Simulation summary

DFT-LDA predicts that PbSnSeTe in P4/mmm (-2% strain applied along the [110] axis) has a strain energy Es of 5.982 meV atom⁻¹ and a longitudinal stress in uniaxial tension (+) or compression (−) of -3.287 GPa. r2SCAN meta-GGA predicts that Cr3Si-type V3Ge (+2% strain applied along the [111] axis) has a density of states within about 0.2 eV of the Fermi energy of 1.363 states/eV per atom, a strain energy Es of 2.216 meV atom⁻¹ and a longitudinal stress in uniaxial tension (+) or compression (−) of 3.119 GPa. DFT (PBEsol) gives ZnSnP2 in I-42d (at the lattice parameters of ZnSnAs2) a theoretical energy band gap of 0.22 eV. Experiment gives unstrained ZnSnP2 (I-42d) a band gap of 1.45 eV (298 K). PET-MAD-S 1.6 (machine-learned potential) gives α-WO3 in P4/nmm (biaxially strained by +0.8% in the (001) plane) a lowest optical phonon frequency at Γ (imaginary shown as negative) of -168.6 1/cm.